First-principles data

r2SCAN on HSE06 geometries predicts that Al-site vanadium in wurtzite aluminum nitride in P6_3mc (charge +1, spin 1/2, about Cs symmetry, nucleus: Al with 4 N at 1.88 to 1.93 Å, 3.13 Å from the atom with the most spin, mean of 2 alike) (remark: sensitive to the k-mesh; the isotropic part lacks core polarization) has an isotropic ²⁷Al hyperfine coupling a of 11.2 MHz and an axial ²⁷Al hyperfine coupling b (A∥ = a + 2b) of 1.19 MHz.

DD-PBE0 on HSE06 geometries predicts that a complex of O-site N and an Al vacancy in theta-aluminium oxide (charge -2, spin 1, on the Al site with 4 O at a mean 1.77 Å and the O site with 3 Al at a mean 1.83 Å, about Cs symmetry, nucleus: Al with 4 O at 1.75 to 1.81 Å, 4.05 Å from the atom with the most spin) (remark: the isotropic part lacks core polarization) has an isotropic ²⁷Al hyperfine coupling a of 4.79 MHz and an axial ²⁷Al hyperfine coupling b (A∥ = a + 2b) of 0.71 MHz.